Within r2SCAN+rVV10, Na2CoIrS4 (R-3m) is found to have a density of 5.25 g/cc, a formation energy ΔEcp relative to the most competing phases of 32 meV per atom and an E_coh per atom of 4.22 eV atom⁻¹.

Within r2SCAN, TiCoNi2 (Ama2) is found to have a density of 8.12 g/cc, an E_coh per atom of 5.01 eV atom⁻¹ and a total density of states (TDOS) at EF of 0.534 per eV per atom.

Ag2CoO2 (P-3m1) was studied in r2SCAN, where its density equals 8.37 g/cc, its formation energy ΔEcp relative to the most competing phases equals 9 meV per atom, its E_coh per atom equals 4.02 eV atom⁻¹ and its total density of states (TDOS) at EF equals 0.30 per eV per atom.

Within r2SCAN, Ca4Cu3P3 (R3m) is found to have a density of 3.51 g/cc, a formation energy ΔEcp relative to the most competing phases of 75 meV per atom, an E_coh per atom of 3.92 eV atom⁻¹ and a total density of states (TDOS) at EF of 0.22 per eV per atom.

Within r2SCAN+rVV10, TeOBr2 (P2_1/m) is found to have a density of 4.91 g/cc and an E_coh per atom of 2.73 eV atom⁻¹.

Within r2SCAN+rVV10, RuAsSe (P2_1/c) is found to have a density of 8.00 g/cc and an E_coh per atom of 4.71 eV atom⁻¹. Experiment gives it a density of 8.11 g/cm³ (arsenopyrite type, 298 K, X-ray density).

Within r2SCAN+rVV10, Cs2Mg2Mo3O12 (P213) is found to have a density of 4.20 g/cc, a formation energy ΔEcp relative to the most competing phases of -19 meV per atom and an E_coh per atom of 5.49 eV atom⁻¹.

Within PBE, Sr2Pt2In (Immm) is found to have a density of 8.77 g/cc, a formation energy ΔEcp relative to the most competing phases of 33 meV per atom, an E_coh per atom of 4.11 eV atom⁻¹ and a total density of states (TDOS) at EF of 0.53 per eV per atom.

Within r2SCAN+rVV10, BaLaAu (P6_3/mmc) is found to have a density of 8.18 g/cc, an E_coh per atom of 3.83 eV atom⁻¹ and a total density of states (TDOS) at EF of 1.067 per eV per atom.

Within r2SCAN+rVV10, PbHfSe3 (Pnma) is found to have a density of 7.74 g/cc, a formation energy ΔEcp relative to the most competing phases of 12 meV per atom and an E_coh per atom of 4.76 eV atom⁻¹.

Within r2SCAN+rVV10, CsBa2Br5 (P2_1/c) is found to have a density of 4.56 g/cc, a formation energy ΔEcp relative to the most competing phases of -7 meV per atom and an E_coh per atom of 4.02 eV atom⁻¹. When CsBa2Br5 (P21/c) is measured, the density is 4.48 g/cm³ (single crystal, Eu-doped).

B4O5S (P1) was studied in r2SCAN+D4, where its density equals 2.03 g/cc.

Within r2SCAN, γ-trilithium vanadate is found to have a density of 2.63 g/cc, a formation energy ΔEcp relative to the most competing phases of 5 meV per atom and an E_coh per atom of 5.14 eV atom⁻¹.

La4Rh8P9 (Cmcm) was studied in r2SCAN, where its density equals 7.65 g/cc, its formation energy ΔEcp relative to the most competing phases equals -10 meV per atom, its E_coh per atom equals 5.49 eV atom⁻¹ and its total density of states (TDOS) at EF equals 0.40 per eV per atom.

Within r2SCAN, RuRh5AsP2 (Imm2) is found to have a density of 9.63 g/cc, an E_coh per atom of 5.44 eV atom⁻¹ and a total density of states (TDOS) at EF of 0.441 per eV per atom.

Within r2SCAN+rVV10, K3ScBr6 (R3) is found to have a density of 3.07 g/cc and an E_coh per atom of 3.54 eV atom⁻¹.

Within r2SCAN, Ca3(CN2)S2 (P-3m1) is found to have a density of 2.46 g/cc, a formation energy ΔEcp relative to the most competing phases of 26 meV per atom and an E_coh per atom of 5.39 eV atom⁻¹.

Within r2SCAN, BaLuPt2 (Pmn21) is found to have a density of 11.70 g/cc, a formation energy ΔEcp relative to the most competing phases of 60 meV per atom, an E_coh per atom of 5.51 eV atom⁻¹ and a total density of states (TDOS) at EF of 0.53 per eV per atom.

Within r2SCAN, K2SiTe3 (C2/m) is found to have a density of 3.45 g/cc, a formation energy ΔEcp relative to the most competing phases of 18 meV per atom and an E_coh per atom of 2.98 eV atom⁻¹.

BaNi2Ge2 (I4/mmm) was studied in r2SCAN, where its density equals 6.54 g/cc, its E_coh per atom equals 4.31 eV atom⁻¹ and its total density of states (TDOS) at EF equals 0.52 per eV per atom.

Within r2SCAN, NaInTe2O8 (P2/c) is found to have a density of 5.79 g/cc, a formation energy ΔEcp relative to the most competing phases of 61 meV per atom and an E_coh per atom of 3.88 eV atom⁻¹.

Within r2SCAN+rVV10, K2Cd2O3 (P2_1/c) is found to have a density of 4.66 g/cc, a formation energy ΔEcp relative to the most competing phases of 11 meV per atom and an E_coh per atom of 3.18 eV atom⁻¹.

Within r2SCAN+rVV10, FeTe2 (iron ditelluride) (Pa-3) is found to have a density of 7.28 g/cc, a formation energy ΔEcp relative to the most competing phases of 46 meV per atom, an E_coh per atom of 3.37 eV atom⁻¹ and a total density of states (TDOS) at EF of 0.56 per eV per atom. In the lab, FeTe2 (Pnnm) shows a cohesive energy of 3.02 eV per atom (atomization enthalpy at 298 K, from formation enthalpy). In the lab, FeTe2 (frohbergite, Pnnm) shows a density of 8.094 g/cm³ (X-ray).

Within PBE, La2Au (Pnma) is found to have a density of 8.53 g/cc, a formation energy ΔEcp relative to the most competing phases of -12 meV per atom, an E_coh per atom of 4.40 eV atom⁻¹ and a total density of states (TDOS) at EF of 1.03 per eV per atom.

La3CNF2 (P2_1/m) was studied in r2SCAN, where its density equals 6.21 g/cc, its formation energy ΔEcp relative to the most competing phases equals 64 meV per atom and its E_coh per atom equals 5.94 eV atom⁻¹.

Within r2SCAN, Ho2ScNi2 (P4/mbm) is found to have a density of 8.12 g/cc and a total density of states (TDOS) at EF of 0.734 per eV per atom.

CsNi5SnSe2 (P4/mmm) was studied in PBE, where its density equals 7.11 g/cc, its formation energy ΔEcp relative to the most competing phases equals -5 meV per atom, its E_coh per atom equals 4.07 eV atom⁻¹ and its total density of states (TDOS) at EF equals 0.67 per eV per atom.

Within r2SCAN, LiCo(CO3)2 (R-3) is found to have a density of 3.63 g/cc, a formation energy ΔEcp relative to the most competing phases of -12 meV per atom and an E_coh per atom of 5.42 eV atom⁻¹.

Within r2SCAN+rVV10, LiCuO2 (C2/m) is found to have a density of 4.66 g/cc and an E_coh per atom of 4.15 eV atom⁻¹.

Within r2SCAN, Cs2Pt7 (P6/m) is found to have a density of 10.10 g/cc, an E_coh per atom of 4.64 eV atom⁻¹ and a total density of states (TDOS) at EF of 0.813 per eV per atom.

Er4ReHO3(C2O4)2(HPO3)3·8H2O (P1) was studied in r2SCAN, where its density equals 3.92 g/cc and its formation energy ΔEcp relative to the most competing phases equals 145 meV per atom.

CoV2O7 (R-3) was studied in r2SCAN+U, where its density equals 3.12 g/cc and its formation energy ΔEcp relative to the most competing phases equals 110 meV per atom.